Simulation summary

With r²SCAN, we obtain for ScSbO3 (R3m) an energy separation between the two highest valence bands of 0.55 eV. With r²SCAN, we obtain for H₂O₁₂S₃Th (P1̄) an energy separation between the two highest valence bands of 0.00 eV.